First-principles data

GaF$_3$(01$\bar{1}$2) at its fivefold site, reaction Ga* + 3 F* + 3 Zn(C2H5)2(g) → Ga vacancy + Ga(C2H5)3(g) + 3 ZnF(C2H5)(g) at a top Ga atom (originally bonded to 5 F), lateral cell area of 2.01 nm² by rev-vdW-DF2//r2SCAN+rVV10 (remark: r2SCAN+rVV10 missed its lab check on which materials etch) -> overall ΔE per removed atom 2.92 eV